Simulation summary

When ruthenium acetylacetonate Ru(acac)3 on ruthenium (10-15) precovered with oxygen at 5.9 atoms/nm² (1.69 nm² cell, acac: acetylacetonate) is calculated with optB88-vdW//rev-vdW-DF2 (remark: the same calculation in rev-vdW-DF2 missed its lab check on clean surfaces; the layer rearranges into a higher form than its reference, and a lower one may exist; the search may have missed a lower arrangement of the layer), the adsorption energy, with more negative values meaning stronger binding is -3.45 eV and the adsorption energy penalty vs. the clean surface (positive = weaker binding) is 2.18 eV. We ran rev-vdW-DF2 on Ru(EtCp)2 adsorbed on Al-terminated RuAl(100) precovered with 2.5 CH3 per nm² (1.61 nm² of surface per periodic cell) (remark: this method missed its lab check on clean surfaces) and found that its adsorption energy, with more negative values meaning stronger binding is -1.06 eV and its adsorption energy penalty vs. the clean surface (positive = weaker binding) is -0.32 eV. When CHCCHCO/Rh(100) is calculated with RPBE//rev-vdW-DF2 (remark: the same calculation in rev-vdW-DF2 missed its lab check), the adsorption energy, with more negative values meaning stronger binding is -3.11 eV and the formation energy relative to CH4(g), H2O(g) and H2(g) is 5.70 eV. When HCl adsorbed on (110)-oriented, Al/Rh-terminated RhAl after prior adsorption of 6.9 Cl atoms per nm² (1.01 nm² of surface per periodic cell) is calculated with r2SCAN+rVV10//rev-vdW-DF2 (remark: the same calculation in rev-vdW-DF2 missed its lab check on clean surfaces; an adsorbed state may be short-lived), the adsorption energy, with more negative values meaning stronger binding is -0.44 eV. When NH3 adsorbed on an Ir(111) slab already carrying 2.5 Me-amd per nm² (1.61 nm² cell, Me-amd: N,N'-dimethylacetamidinate) is calculated with RPBE//rev-vdW-DF2 (remark: the same calculation in rev-vdW-DF2 missed its lab check on clean surfaces), the adsorption energy, with more negative values meaning stronger binding is -0.20 eV. We ran RPBE//rev-vdW-DF2 on Al(C2H5)3 on NiAl(110) (Al/Ni termination) precovered by 1-dimethylamino-2-propoxide at 2.4 per nm² (1.64 nm² cell, dmap: 1-dimethylamino-2-propoxide) (remark: the same calculation in rev-vdW-DF2 missed its lab check on clean surfaces; it may split as it lands; the layer has a lower arrangement that the search missed) and found that its adsorption energy, with more negative values meaning stronger binding is 0.37 eV. When WBr5 adsorbed on Si-terminated tetragonal WSi2(112) precovered with 14.5 Si per nm² (1.24 nm² cell) is calculated with rev-vdW-DF2 (remark: this method missed its lab check on clean surfaces; it may split as it lands; the search may have missed a lower arrangement of the layer), the adsorption energy, with more negative values meaning stronger binding is -3.26 eV and the adsorption energy penalty vs. the clean surface (positive = weaker binding) is 0.16 eV. We ran RPBE//rev-vdW-DF2 on SiBr3I adsorbed on the Si-terminated HfSi(210) surface (b < c < a) (remark: the same calculation in rev-vdW-DF2 missed its lab check; an adsorbate has partly split; a pose with a barely broken bond is lower; some starts fell apart, so it may be short-lived) and found that its adsorption energy, with more negative values meaning stronger binding is -1.16 eV and its formation energy ΔEf with respect to gaseous HBr, SiH4, HI and H2 is -3.71 eV.